We ran PBEsol ΔSCF on r2SCAN geometries on the Ca–Nb complex (CaZr–NbZr) in baddeleyite (ZrO2) (charge -1, atom: Nb with 7 O at 1.85 to 2.27 Å, part of the defect) (remark: such values missed their lab check, which had only other elements) and found that its core-level Nb 3d binding-energy shift (relative to Nb on Zr's site at charge +1) is -0.48 eV.